Relaxed structures from a DFT study of these cases, among others:
- the reaction HCl(g) → HCl(surface, split or whole) on initially bare tetragonal SrTiO3(001), SrO-ended, after adsorbing 0.8 HCl per nm²
- the reaction HCl(g) → HCl(surface, split or whole) on initially bare tetragonal SrTiO3(001), SrO-ended, after adsorbing 2.5 HCl per nm²
- the removal of one surface atom as SrCl2(g) on initially bare tetragonal SrTiO3(001), SrO-ended, after adsorbing 2.5 HCl per nm²
- the removal of one surface atom as H2O(g) on initially bare tetragonal SrTiO3(001), SrO-ended, after adsorbing 2.5 HCl per nm²
- the reaction HCl(g) → HCl(surface, split or whole) on initially bare tetragonal SrTiO3(001), SrO-ended, after adsorbing 5.0 HCl per nm²
- the removal of one surface atom as SrCl2(g) on initially bare tetragonal SrTiO3(001), SrO-ended, after adsorbing 5.0 HCl per nm²
- the removal of one surface atom as H2O(g) on initially bare tetragonal SrTiO3(001), SrO-ended, after adsorbing 5.0 HCl per nm²
- the reaction HCl(g) → HCl(surface, split or whole) on initially bare tetragonal SrTiO3(001), SrO-ended, after adsorbing 7.4 HCl per nm²

They can include metastable forms and reference structures, such as a clean host or a free molecule. Learned potentials proposed many of the starting structures, and made any amorphous part.

The surface at one coverage (ClHO56Sr24Ti16), relaxed in r2SCAN+rVV10 with the first 40 atoms held:
98
Lattice="11.0046 0 0 0 11.0046 0 0 0 27" pbc="T T F"
O 5.495 0.001 2
O 10.998 0.001 2
O 2.754 2.752 2
O 8.257 2.752 2
O 5.495 5.503 2
O 10.998 5.503 2
O 2.754 8.255 2
O 8.257 8.255 2
Sr 2.751 0.003 2.193
Sr 8.253 0.003 2.193
Sr 5.499 2.754 2.193
Sr 11.001 2.754 2.193
Sr 2.751 5.505 2.193
Sr 8.253 5.505 2.193
Sr 5.499 8.256 2.193
Sr 11.001 8.256 2.193
Ti 5.501 0.002 3.918
Ti 11.003 0.002 3.918
O 1.31 1.441 3.95
O 6.812 1.441 3.95
Ti 2.749 2.753 3.918
Ti 8.252 2.753 3.918
Ti 5.501 5.505 3.918
Ti 11.003 5.505 3.918
O 1.31 6.943 3.95
O 6.812 6.943 3.95
Ti 2.749 8.256 3.918
Ti 8.252 8.256 3.918
O 4.061 1.313 3.957
O 9.564 1.313 3.957
O 4.188 4.064 3.958
O 9.69 4.064 3.958
O 1.437 4.192 3.951
O 6.939 4.192 3.951
O 4.061 6.816 3.957
O 9.564 6.816 3.957
O 4.188 9.567 3.958
O 9.69 9.567 3.958
O 1.437 9.694 3.951
O 6.939 9.694 3.951
Sr 2.801 0.004 5.934
O 5.507 0.009 5.911
Sr 8.195 0.004 5.923
O 2.691 2.694 5.924
O 8.271 2.718 5.918
Sr 5.5 2.752 5.928
Sr 10.998 2.805 5.93
O 0.013 5.506 5.911
Sr 2.745 5.509 5.922
O 5.526 5.525 5.888
Sr 8.246 5.496 5.919
Sr 0.005 8.2 5.928
Sr 5.497 8.248 5.919
O 2.714 8.273 5.918
O 8.251 8.259 5.904
O 0.05 0.053 5.973
O 4.072 4.203 7.762
O 4.182 6.942 7.85
Ti 11 10.999 7.818
Ti 5.494 0 7.927
O 6.934 1.317 7.892
O 4.176 1.425 7.879
Ti 8.264 2.748 7.944
O 1.299 4.055 7.891
O 6.819 4.069 7.851
O 9.56 4.194 7.857
Ti 0.002 5.49 7.931
Ti 5.493 5.491 7.878
O 1.43 6.819 7.897
O 6.933 6.823 7.852
O 9.688 6.939 7.864
Ti 8.247 8.244 7.902
Ti 2.749 8.262 7.941
O 6.817 9.575 7.869
O 4.067 9.689 7.866
O 9.57 9.702 7.853
O 9.711 1.428 7.973
Ti 2.754 2.753 7.956
O 1.296 9.584 7.954
O 1.406 1.29 8.143
Sr 8.228 5.5 9.637
Sr 5.508 8.223 9.635
Sr 5.51 2.783 9.66
Sr 2.801 5.505 9.654
Sr 10.97 8.191 9.673
Sr 8.194 10.958 9.667
Sr 0.014 2.825 9.774
O 8.227 2.811 9.833
O 2.94 2.944 9.781
O 5.489 5.497 9.796
O 10.97 5.492 9.832
O 2.804 8.241 9.833
O 8.23 8.231 9.807
Sr 2.848 11 9.785
O 5.49 10.984 9.833
O 10.696 10.698 10.019
H 0.128 0.122 10.78
Cl 1.286 1.276 12.032

The surface at one coverage (Cl3H3O56Sr24Ti16), relaxed in r2SCAN+rVV10 with the first 40 atoms held:
102
Lattice="11.0046 0 0 0 11.0046 0 0 0 27" pbc="T T F"
O 5.495 0.001 2
O 10.998 0.001 2
O 2.754 2.752 2
O 8.257 2.752 2
O 5.495 5.503 2
O 10.998 5.503 2
O 2.754 8.255 2
O 8.257 8.255 2
Sr 2.751 0.003 2.193
Sr 8.253 0.003 2.193
Sr 5.499 2.754 2.193
Sr 11.001 2.754 2.193
Sr 2.751 5.505 2.193
Sr 8.253 5.505 2.193
Sr 5.499 8.256 2.193
Sr 11.001 8.256 2.193
Ti 5.501 0.002 3.918
Ti 11.003 0.002 3.918
O 1.31 1.441 3.95
O 6.812 1.441 3.95
Ti 2.749 2.753 3.918
Ti 8.252 2.753 3.918
Ti 5.501 5.505 3.918
Ti 11.003 5.505 3.918
O 1.31 6.943 3.95
O 6.812 6.943 3.95
Ti 2.749 8.256 3.918
Ti 8.252 8.256 3.918
O 4.061 1.313 3.957
O 9.564 1.313 3.957
O 4.188 4.064 3.958
O 9.69 4.064 3.958
O 1.437 4.192 3.951
O 6.939 4.192 3.951
O 4.061 6.816 3.957
O 9.564 6.816 3.957
O 4.188 9.567 3.958
O 9.69 9.567 3.958
O 1.437 9.694 3.951
O 6.939 9.694 3.951
O 0.029 0.018 5.892
O 5.563 0.04 5.902
Sr 2.74 0.052 5.927
Sr 0.04 2.74 5.939
O 2.743 2.743 5.887
Sr 5.463 2.71 5.942
O 8.158 2.711 5.946
Sr 2.691 5.465 5.946
O 0.043 5.555 5.902
Sr 8.294 5.568 5.95
O 2.712 8.161 5.945
O 8.199 8.198 5.915
Sr 10.963 8.263 5.946
Sr 8.245 10.976 5.945
O 5.561 5.547 5.981
Sr 5.547 8.304 5.952
O 9.534 4.188 7.747
O 4.024 9.701 7.732
O 4.2 1.458 7.846
Ti 8.257 2.777 7.806
O 1.31 4.055 7.835
O 4.042 4.214 7.813
Ti 2.783 8.256 7.806
O 9.565 9.713 7.755
O 1.441 1.309 7.855
O 9.682 1.463 7.884
Ti 2.763 2.755 7.912
Ti 5.493 5.491 7.853
Ti 11.003 5.5 7.948
O 9.703 6.948 7.888
O 1.314 9.534 7.907
O 6.801 9.549 7.889
Ti 10.995 10.989 7.919
O 6.785 4.04 7.986
O 4.221 6.963 7.973
Ti 8.273 8.268 7.979
Ti 5.509 10.993 7.954
O 6.969 1.323 8.078
O 1.473 6.826 8.07
O 6.931 6.777 8.117
Sr 2.751 0.035 9.665
Sr 0.053 2.731 9.675
Sr 5.426 2.65 9.802
O 2.741 2.744 9.803
O 10.899 5.311 9.764
Sr 2.652 5.386 9.819
Sr 8.376 5.549 9.837
Sr 5.571 8.333 9.838
Sr 10.997 8.274 9.783
O 8.441 8.439 9.794
O 5.305 10.885 9.763
Sr 8.315 10.975 9.794
O 10.975 10.987 9.798
O 8.565 3.007 9.941
O 3.014 8.56 9.937
O 5.171 5.188 9.969
H 8.126 2.614 10.726
H 5.618 5.603 10.738
H 2.629 8.114 10.722
Cl 7.046 1.475 11.987
Cl 6.757 6.712 11.988
Cl 1.496 7.039 11.992

The surface at one coverage (Cl6H6O56Sr24Ti16), relaxed in r2SCAN+rVV10 with the first 40 atoms held:
108
Lattice="11.0046 0 0 0 11.0046 0 0 0 27" pbc="T T F"
O 5.495 0.001 2
O 10.998 0.001 2
O 2.754 2.752 2
O 8.257 2.752 2
O 5.495 5.503 2
O 10.998 5.503 2
O 2.754 8.255 2
O 8.257 8.255 2
Sr 2.751 0.003 2.193
Sr 8.253 0.003 2.193
Sr 5.499 2.754 2.193
Sr 11.001 2.754 2.193
Sr 2.751 5.505 2.193
Sr 8.253 5.505 2.193
Sr 5.499 8.256 2.193
Sr 11.001 8.256 2.193
Ti 5.501 0.002 3.918
Ti 11.003 0.002 3.918
O 1.31 1.441 3.95
O 6.812 1.441 3.95
Ti 2.749 2.753 3.918
Ti 8.252 2.753 3.918
Ti 5.501 5.505 3.918
Ti 11.003 5.505 3.918
O 1.31 6.943 3.95
O 6.812 6.943 3.95
Ti 2.749 8.256 3.918
Ti 8.252 8.256 3.918
O 4.061 1.313 3.957
O 9.564 1.313 3.957
O 4.188 4.064 3.958
O 9.69 4.064 3.958
O 1.437 4.192 3.951
O 6.939 4.192 3.951
O 4.061 6.816 3.957
O 9.564 6.816 3.957
O 4.188 9.567 3.958
O 9.69 9.567 3.958
O 1.437 9.694 3.951
O 6.939 9.694 3.951
O 5.522 0.006 5.912
O 10.976 0.02 5.928
O 8.263 2.744 5.93
O 2.716 2.751 5.923
O 0.005 5.481 5.926
O 5.511 5.49 5.933
O 2.749 8.251 5.9
O 8.269 8.283 5.92
Sr 8.177 10.997 5.947
Sr 5.487 2.697 5.97
Sr 0.005 2.761 5.954
Sr 8.24 5.514 5.956
Sr 2.758 5.572 5.986
Sr 0.06 8.252 5.969
Sr 5.425 8.309 6.003
Sr 2.821 10.938 5.982
Ti 2.762 2.785 7.809
Ti 8.232 2.779 7.801
O 4.141 4.094 7.824
Ti 0.048 5.523 7.83
O 6.927 6.84 7.803
O 1.332 6.894 7.849
Ti 8.181 8.231 7.808
Ti 0.026 10.991 7.773
O 1.374 1.359 7.896
O 4.126 1.383 7.853
O 6.913 1.406 7.918
O 9.658 1.408 7.931
O 1.318 4.072 7.89
O 6.889 4.108 7.893
O 9.606 4.147 7.885
Ti 5.436 5.559 7.854
O 4.144 6.876 7.85
O 9.631 6.888 7.859
O 1.342 9.647 7.855
O 4.075 9.677 7.892
O 6.917 9.662 7.861
O 9.636 9.658 7.928
Ti 5.468 10.945 8.044
Ti 2.789 8.2 8.084
Sr 8.294 0.014 9.582
Sr 0.044 2.787 9.717
Sr 5.4 2.802 9.695
Sr 8.249 5.53 9.712
Sr 10.95 8.229 9.722
O 5.737 5.315 9.844
Sr 2.732 10.98 9.767
O 5.548 0.163 9.889
O 2.781 2.522 9.877
O 10.784 5.492 9.891
O 8.388 8.193 9.867
O 2.535 8.392 9.854
O 0.106 0.107 10.019
O 8.453 2.837 9.997
H 5.348 5.979 10.426
H 2.723 3.299 10.474
H 0.539 5.489 10.506
H 7.636 8.253 10.477
H 7.989 2.68 10.839
H 10.783 10.897 10.907
Cl 2.274 4.869 11.672
Cl 5.812 7.91 11.882
Sr 2.93 7.599 12.057
Sr 5.867 10.792 12.305
Cl 8.696 10.787 12.332
Cl 6.252 2.599 12.386
Cl 0.206 7.954 12.5
Cl 3.077 10.496 12.633

The surface at one coverage (Cl6H6O56Sr24Ti16), relaxed in r2SCAN+rVV10 with the first 40 atoms held:
108
Lattice="11.0046 0 0 0 11.0046 0 0 0 27" pbc="T T F"
O 5.495 0.001 2
O 10.998 0.001 2
O 2.754 2.752 2
O 8.257 2.752 2
O 5.495 5.503 2
O 10.998 5.503 2
O 2.754 8.255 2
O 8.257 8.255 2
Sr 2.751 0.003 2.193
Sr 8.253 0.003 2.193
Sr 5.499 2.754 2.193
Sr 11.001 2.754 2.193
Sr 2.751 5.505 2.193
Sr 8.253 5.505 2.193
Sr 5.499 8.256 2.193
Sr 11.001 8.256 2.193
Ti 5.501 0.002 3.918
Ti 11.003 0.002 3.918
O 1.31 1.441 3.95
O 6.812 1.441 3.95
Ti 2.749 2.753 3.918
Ti 8.252 2.753 3.918
Ti 5.501 5.505 3.918
Ti 11.003 5.505 3.918
O 1.31 6.943 3.95
O 6.812 6.943 3.95
Ti 2.749 8.256 3.918
Ti 8.252 8.256 3.918
O 4.061 1.313 3.957
O 9.564 1.313 3.957
O 4.188 4.064 3.958
O 9.69 4.064 3.958
O 1.437 4.192 3.951
O 6.939 4.192 3.951
O 4.061 6.816 3.957
O 9.564 6.816 3.957
O 4.188 9.567 3.958
O 9.69 9.567 3.958
O 1.437 9.694 3.951
O 6.939 9.694 3.951
Sr 2.757 0.008 5.935
O 10.999 0.008 5.933
O 8.272 2.739 5.906
O 2.713 2.753 5.918
O 0.012 5.5 5.931
O 5.491 5.529 5.906
O 2.75 8.247 5.933
O 8.242 8.265 5.931
O 5.505 10.977 5.919
Sr 8.248 0.07 5.953
Sr 5.57 2.82 5.995
Sr 10.941 2.755 6.003
Sr 8.19 5.441 5.96
Sr 2.819 5.499 5.953
Sr 5.503 8.192 6.003
Sr 0 8.255 5.985
Ti 0.005 0.041 7.838
O 4.142 1.396 7.836
Ti 2.737 2.758 7.805
Ti 0.01 5.473 7.812
Ti 2.789 8.263 7.837
Ti 8.226 8.258 7.812
Ti 5.514 10.988 7.806
O 1.433 1.311 7.858
O 9.605 1.328 7.906
O 6.873 1.357 7.86
O 1.39 4.146 7.882
O 4.104 4.127 7.854
O 6.863 4.116 7.856
O 9.581 4.186 7.868
O 6.932 6.835 7.873
O 1.368 6.879 7.907
O 4.075 6.857 7.906
O 9.654 6.909 7.878
O 1.337 9.595 7.88
O 6.892 9.648 7.883
O 9.626 9.627 7.901
O 4.057 9.691 7.852
Ti 8.288 2.761 8.04
Ti 5.507 5.54 8.04
Sr 8.306 5.556 9.639
Sr 2.764 0.017 9.666
Sr 5.489 2.74 9.732
Sr 2.692 5.478 9.695
Sr 8.229 10.945 9.696
Sr 0 8.255 9.767
O 5.447 0.197 9.876
O 2.946 2.706 9.876
O 8.084 2.759 9.886
O 5.502 5.333 9.886
O 10.981 5.681 9.901
O 8.432 8.236 9.901
O 2.573 8.362 9.915
O 0.099 10.827 9.916
H 2.14 2.751 10.427
H 5.497 10.396 10.428
H 10.999 0.62 10.463
H 0.014 4.884 10.46
H 3.37 8.253 10.462
H 7.634 8.272 10.459
Cl 0.301 2.796 11.399
Cl 5.551 8.555 11.396
Sr 8.645 2.747 12.268
Sr 5.494 5.896 12.268
Cl 8.38 5.633 12.52
Cl 2.734 5.918 12.48
Cl 8.66 10.992 12.482
Cl 5.78 3.031 12.628

The surface at one coverage (Cl9H9O56Sr24Ti16), relaxed in r2SCAN+rVV10 with the first 40 atoms held:
114
Lattice="11.0046 0 0 0 11.0046 0 0 0 27" pbc="T T F"
O 5.495 0.001 2
O 10.998 0.001 2
O 2.754 2.752 2
O 8.257 2.752 2
O 5.495 5.503 2
O 10.998 5.503 2
O 2.754 8.255 2
O 8.257 8.255 2
Sr 2.751 0.003 2.193
Sr 8.253 0.003 2.193
Sr 5.499 2.754 2.193
Sr 11.001 2.754 2.193
Sr 2.751 5.505 2.193
Sr 8.253 5.505 2.193
Sr 5.499 8.256 2.193
Sr 11.001 8.256 2.193
Ti 5.501 0.002 3.918
Ti 11.003 0.002 3.918
O 1.31 1.441 3.95
O 6.812 1.441 3.95
Ti 2.749 2.753 3.918
Ti 8.252 2.753 3.918
Ti 5.501 5.505 3.918
Ti 11.003 5.505 3.918
O 1.31 6.943 3.95
O 6.812 6.943 3.95
Ti 2.749 8.256 3.918
Ti 8.252 8.256 3.918
O 4.061 1.313 3.957
O 9.564 1.313 3.957
O 4.188 4.064 3.958
O 9.69 4.064 3.958
O 1.437 4.192 3.951
O 6.939 4.192 3.951
O 4.061 6.816 3.957
O 9.564 6.816 3.957
O 4.188 9.567 3.958
O 9.69 9.567 3.958
O 1.437 9.694 3.951
O 6.939 9.694 3.951
O 5.515 0.04 5.945
O 10.981 0.048 5.927
O 2.731 2.746 5.917
O 8.239 2.705 5.922
O 5.51 5.501 5.926
O 10.997 5.485 5.913
O 8.235 8.248 5.918
O 2.737 8.274 5.925
Sr 0.038 2.745 5.962
Sr 5.481 2.759 5.97
Sr 2.769 5.514 5.999
Sr 8.254 5.53 5.996
Sr 5.508 8.235 6
Sr 0.025 8.25 5.975
Sr 2.768 10.982 6.016
Sr 8.277 10.958 5.978
Ti 8.267 2.777 7.747
O 4.155 1.431 7.848
Ti 2.792 2.709 7.821
O 6.821 4.072 7.826
O 9.635 4.092 7.827
Ti 0.005 5.507 7.821
O 4.092 6.858 7.805
O 9.67 6.925 7.816
O 1.316 9.608 7.831
O 4.114 9.649 7.845
O 6.903 9.681 7.822
Ti 0.07 10.963 7.847
O 1.328 1.42 7.864
O 1.366 4.134 7.889
O 4.09 4.135 7.865
Ti 5.558 5.525 7.885
O 1.365 6.858 7.854
O 6.876 6.875 7.85
Ti 8.243 8.185 7.865
Ti 2.848 8.258 7.885
O 9.613 9.657 7.851
Ti 5.523 10.943 7.861
O 6.89 1.395 8.01
O 9.58 1.408 7.985
Sr 0.112 2.753 9.713
Sr 5.401 2.762 9.747
Sr 10.993 8.244 9.747
Sr 8.256 10.926 9.696
Sr 2.754 5.529 9.84
O 8.44 8.432 9.839
O 2.752 2.885 9.918
O 5.289 5.294 9.866
O 0.126 5.462 9.875
O 2.528 8.053 9.858
O 10.844 10.992 9.903
O 5.551 0.119 9.959
H 4.619 10.864 10.093
H 7.708 8.045 10.348
H 5.732 5.942 10.433
H 2.884 8.774 10.4
H 2.743 2.074 10.457
Cl 8.26 2.951 10.483
H 10.432 5.53 10.536
H 0.627 10.973 10.472
Cl 2.726 10.887 11.366
Cl 5.991 7.864 11.711
O 2.093 5.434 12.305
Cl 10.606 7.563 12.54
Cl 0.109 2.858 12.626
H 1.673 4.604 12.588
H 1.444 6.112 12.558
Sr 5.272 10.547 12.599
Cl 8.271 10.816 12.643
Cl 5.571 2.397 12.735
Sr 8.394 2.695 13.338
Sr 8.033 7.891 13.698
Cl 8.012 5.194 14.482
Cl 6.121 9.454 15.071

The surface at one coverage (Cl12H12O56Sr24Ti16), relaxed in r2SCAN+rVV10 with the first 40 atoms held:
120
Lattice="11.0046 0 0 0 11.0046 0 0 0 27" pbc="T T F"
O 5.495 0.001 2
O 10.998 0.001 2
O 2.754 2.752 2
O 8.257 2.752 2
O 5.495 5.503 2
O 10.998 5.503 2
O 2.754 8.255 2
O 8.257 8.255 2
Sr 2.751 0.003 2.193
Sr 8.253 0.003 2.193
Sr 5.499 2.754 2.193
Sr 11.001 2.754 2.193
Sr 2.751 5.505 2.193
Sr 8.253 5.505 2.193
Sr 5.499 8.256 2.193
Sr 11.001 8.256 2.193
Ti 5.501 0.002 3.918
Ti 11.003 0.002 3.918
O 1.31 1.441 3.95
O 6.812 1.441 3.95
Ti 2.749 2.753 3.918
Ti 8.252 2.753 3.918
Ti 5.501 5.505 3.918
Ti 11.003 5.505 3.918
O 1.31 6.943 3.95
O 6.812 6.943 3.95
Ti 2.749 8.256 3.918
Ti 8.252 8.256 3.918
O 4.061 1.313 3.957
O 9.564 1.313 3.957
O 4.188 4.064 3.958
O 9.69 4.064 3.958
O 1.437 4.192 3.951
O 6.939 4.192 3.951
O 4.061 6.816 3.957
O 9.564 6.816 3.957
O 4.188 9.567 3.958
O 9.69 9.567 3.958
O 1.437 9.694 3.951
O 6.939 9.694 3.951
Sr 2.755 0.014 5.9
O 2.813 2.752 5.931
Sr 11 2.773 5.891
O 8.308 2.868 5.927
Sr 2.829 5.45 5.923
O 5.436 5.426 5.913
O 10.888 5.445 5.927
Sr 8.293 5.494 5.938
Sr 5.57 8.204 5.904
O 8.299 8.295 5.911
Sr 8.348 10.943 5.935
O 10.984 10.915 5.93
Sr 5.462 2.763 5.973
Sr 0.011 8.302 5.958
O 2.759 8.435 5.951
O 5.319 10.978 5.959
O 6.988 1.23 7.576
O 1.504 6.77 7.578
O 1.523 1.196 7.68
O 6.992 6.716 7.657
O 9.773 1.602 7.757
O 1.122 3.984 7.756
O 4.276 7.092 7.751
O 6.644 9.46 7.766
Ti 0.023 0.219 7.899
Ti 8.135 2.658 7.854
Ti 2.646 2.913 7.892
O 6.718 3.969 7.901
Ti 5.656 5.521 7.892
Ti 0.087 5.624 7.868
O 9.772 7.022 7.887
Ti 2.805 8.095 7.854
Ti 8.359 8.264 7.895
Ti 5.659 10.948 7.862
O 3.849 4.318 7.969
O 9.375 9.809 7.971
O 4.344 1.64 8.127
O 1.074 9.414 8.127
O 3.82 9.92 8.125
O 9.39 4.356 8.179
H 0.502 8.933 8.748
H 4.824 2.168 8.786
H 8.836 4.905 8.761
H 3.326 10.42 8.798
O 8.236 2.299 9.781
O 2.287 2.781 9.818
O 0.452 5.481 9.805
O 5.423 5.872 9.824
O 2.819 7.821 9.802
O 7.876 8.245 9.796
O 5.939 10.895 9.832
O 10.899 0.443 9.856
H 2.65 1.973 10.208
H 7.469 2.671 10.242
H 8.259 7.472 10.237
Sr 10.711 3.033 10.306
H 0.054 6.179 10.348
H 2.104 8.256 10.288
Sr 5.337 8.411 10.324
H 0.588 0.017 10.38
H 5.477 0.524 10.398
Sr 3.021 5.224 10.403
H 6.071 5.403 10.371
Sr 8.52 10.712 10.4
Cl 2.961 10.778 11.347
Cl 5.254 2.958 11.365
Cl 8.47 5.265 11.365
Cl 10.832 8.471 11.388
Cl 9.461 1.531 12.603
Cl 1.449 4.003 12.611
Cl 4.031 6.993 12.614
Cl 7.03 9.409 12.617
Sr 3.23 1.917 13.394
Sr 7.376 3.277 13.428
Sr 8.852 7.364 13.433
Sr 1.953 8.774 13.439
Cl 1.8 0.101 14.894
Cl 5.538 1.841 14.902
Cl 7.397 5.576 14.943
Cl 0.158 7.316 14.934

The surface at one coverage (Cl12H12O56Sr24Ti16), relaxed in r2SCAN+rVV10 with the first 40 atoms held:
120
Lattice="11.0046 0 0 0 11.0046 0 0 0 27" pbc="T T F"
O 5.495 0.001 2
O 10.998 0.001 2
O 2.754 2.752 2
O 8.257 2.752 2
O 5.495 5.503 2
O 10.998 5.503 2
O 2.754 8.255 2
O 8.257 8.255 2
Sr 2.751 0.003 2.193
Sr 8.253 0.003 2.193
Sr 5.499 2.754 2.193
Sr 11.001 2.754 2.193
Sr 2.751 5.505 2.193
Sr 8.253 5.505 2.193
Sr 5.499 8.256 2.193
Sr 11.001 8.256 2.193
Ti 5.501 0.002 3.918
Ti 11.003 0.002 3.918
O 1.31 1.441 3.95
O 6.812 1.441 3.95
Ti 2.749 2.753 3.918
Ti 8.252 2.753 3.918
Ti 5.501 5.505 3.918
Ti 11.003 5.505 3.918
O 1.31 6.943 3.95
O 6.812 6.943 3.95
Ti 2.749 8.256 3.918
Ti 8.252 8.256 3.918
O 4.061 1.313 3.957
O 9.564 1.313 3.957
O 4.188 4.064 3.958
O 9.69 4.064 3.958
O 1.437 4.192 3.951
O 6.939 4.192 3.951
O 4.061 6.816 3.957
O 9.564 6.816 3.957
O 4.188 9.567 3.958
O 9.69 9.567 3.958
O 1.437 9.694 3.951
O 6.939 9.694 3.951
O 10.993 0.062 5.9
O 8.263 2.759 5.902
O 0.024 5.525 5.893
Sr 2.668 5.488 5.937
Sr 5.504 8.229 5.942
O 8.263 8.231 5.899
Sr 2.701 10.993 5.944
O 5.377 0.053 5.951
Sr 5.503 2.668 5.958
Sr 10.942 2.745 5.967
O 2.88 2.765 5.953
Sr 8.297 5.472 5.975
O 5.404 5.579 5.957
O 2.89 8.225 5.969
Sr 10.926 8.241 5.977
Sr 8.287 10.955 5.96
O 6.963 1.294 7.738
O 6.782 4.061 7.744
O 6.799 9.542 7.655
O 1.327 9.603 7.703
O 1.573 1.313 7.792
O 1.296 4.066 7.813
O 9.606 4.188 7.775
Ti 5.57 5.385 7.76
O 1.569 6.791 7.8
O 9.698 6.942 7.771
O 9.595 9.727 7.777
Ti 5.601 10.847 7.826
O 9.742 1.51 7.869
Ti 8.193 2.632 7.868
Ti 2.62 2.806 7.859
Ti 10.851 5.509 7.871
O 6.919 6.814 7.871
Ti 8.197 8.129 7.922
Ti 2.594 8.316 7.864
Ti 10.882 10.951 7.871
O 4.009 4.396 7.984
O 4.021 9.829 7.984
O 4.344 1.621 8.187
O 4.307 7.074 8.315
H 4.899 2.16 8.775
H 4.878 7.659 8.837
Sr 2.777 0.073 9.846
O 0.288 0.19 9.799
O 8.282 2.9 9.834
O 0.17 5.365 9.83
Sr 2.683 5.572 9.799
O 8.332 8.516 9.77
H 8.896 9.301 9.843
O 2.411 2.768 9.903
Sr 10.873 2.79 9.905
H 1.242 8.432 9.905
H 8.071 3.832 10.033
O 2.207 8.379 9.999
Cl 5.823 10.918 10.344
H 10.65 5.926 10.421
H 3.16 2.894 10.514
H 10.663 10.876 10.476
Cl 5.031 3.553 11.161
Cl 4.771 7.509 11.447
Cl 7.677 5.58 11.549
Sr 7.366 1.988 12.001
Sr 7.438 8.591 12.012
Cl 9.196 10.817 11.952
Cl 10.429 7.559 12.397
Cl 2.282 5.17 12.6
Cl 10.144 3.021 12.687
Sr 2.208 8.187 12.678
Cl 2.991 10.902 12.715
H 5.187 10.768 13.106
O 6.146 10.757 13.319
Sr 5.145 5.461 13.459
Sr 9.271 5.377 13.948
H 6.179 10.699 14.281
Cl 6.982 3.49 14.507
H 1.143 5.212 14.451
Cl 7.202 7.291 14.611
Cl 3.448 7.255 15.046
O 0.502 5.494 15.133
H 1.022 6.107 15.668

The surface at one coverage (Cl18H18O56Sr24Ti16), relaxed in r2SCAN+rVV10 with the first 40 atoms held:
132
Lattice="11.0046 0 0 0 11.0046 0 0 0 27" pbc="T T F"
O 5.495 0.001 2
O 10.998 0.001 2
O 2.754 2.752 2
O 8.257 2.752 2
O 5.495 5.503 2
O 10.998 5.503 2
O 2.754 8.255 2
O 8.257 8.255 2
Sr 2.751 0.003 2.193
Sr 8.253 0.003 2.193
Sr 5.499 2.754 2.193
Sr 11.001 2.754 2.193
Sr 2.751 5.505 2.193
Sr 8.253 5.505 2.193
Sr 5.499 8.256 2.193
Sr 11.001 8.256 2.193
Ti 5.501 0.002 3.918
Ti 11.003 0.002 3.918
O 1.31 1.441 3.95
O 6.812 1.441 3.95
Ti 2.749 2.753 3.918
Ti 8.252 2.753 3.918
Ti 5.501 5.505 3.918
Ti 11.003 5.505 3.918
O 1.31 6.943 3.95
O 6.812 6.943 3.95
Ti 2.749 8.256 3.918
Ti 8.252 8.256 3.918
O 4.061 1.313 3.957
O 9.564 1.313 3.957
O 4.188 4.064 3.958
O 9.69 4.064 3.958
O 1.437 4.192 3.951
O 6.939 4.192 3.951
O 4.061 6.816 3.957
O 9.564 6.816 3.957
O 4.188 9.567 3.958
O 9.69 9.567 3.958
O 1.437 9.694 3.951
O 6.939 9.694 3.951
Sr 2.714 0.014 5.946
O 5.44 0.076 5.92
O 10.946 0.092 5.912
Sr 5.458 2.672 5.937
O 8.338 2.688 5.931
O 2.854 2.761 5.945
O 0.021 5.571 5.92
O 2.862 8.132 5.925
O 8.284 8.245 5.914
Sr 10.943 2.687 6.011
Sr 2.704 5.487 5.96
Sr 8.243 5.502 5.969
O 5.415 5.599 5.962
Sr 5.512 8.232 5.955
Sr 10.928 8.246 5.958
Sr 8.271 10.944 5.965
O 1.329 9.558 7.597
O 6.986 1.282 7.71
O 6.784 4.033 7.654
O 6.822 9.558 7.733
O 4.068 9.757 7.707
O 1.541 1.332 7.77
Ti 8.086 2.696 7.817
Ti 2.585 2.769 7.821
O 1.3 4.095 7.798
O 9.554 4.24 7.783
Ti 10.861 5.456 7.812
O 6.975 6.831 7.783
O 9.732 6.988 7.83
Ti 2.655 8.322 7.774
O 9.579 9.746 7.8
O 3.997 4.434 7.94
Ti 5.553 5.392 7.851
O 1.655 6.802 7.929
Ti 8.238 8.146 7.869
Ti 5.55 10.823 7.856
Ti 10.985 10.84 7.958
O 9.799 1.564 8.092
O 4.343 1.678 8.094
O 4.355 7.142 8.303
H 4.894 2.141 8.743
H 4.995 7.716 8.753
H 10.203 2 8.88
O 0.364 10.87 9.814
O 7.818 2.638 9.876
O 0.168 5.537 9.902
Sr 2.819 5.631 9.936
O 8.188 8.368 9.945
O 2.607 8.676 9.94
O 2.516 3.001 9.961
H 10.969 4.609 10.248
H 1.58 2.936 10.333
Cl 5.787 5.236 10.313
Cl 5.357 10.719 10.313
H 8.117 1.859 10.388
H 1.759 8.556 10.447
H 8.298 9.236 10.4
H 10.577 10.84 10.39
H 7.56 3.314 10.531
H 10.591 6.091 10.479
H 8.504 7.676 10.567
H 3.307 8.378 10.58
H 3.166 2.826 10.709
Cl 10.723 2.81 10.766
Sr 2.422 0.1 11.237
Cl 8.759 -0.001 11.556
Cl 9.17 6.198 11.984
Cl 4.179 2.319 12.187
Cl 4.063 7.409 12.181
Cl 0.758 8.642 12.177
Cl 1.717 4.824 12.594
Cl 7.25 3.332 12.761
H 4.199 9.368 12.978
Sr 6.558 6.127 13.222
O 3.995 10.304 13.178
Sr 6.371 0.575 13.36
Cl 0.978 1.281 13.484
Sr 9.996 3.595 13.6
Cl 7.246 8.86 13.917
H 3.469 10.247 14.017
Sr 10.146 9.981 14.2
Sr 1.865 6.936 14.579
Sr 3.006 3.004 14.747
O 8.332 5.253 15.003
Cl 8.774 1.308 15.054
Cl 4.422 5.503 15.135
H 8.915 6 15.307
Cl 1.987 9.623 15.395
Cl 10.225 7.494 15.556
Cl 4.991 1.355 15.689
Cl 0.756 4.368 15.822
H 8.001 4.827 15.804
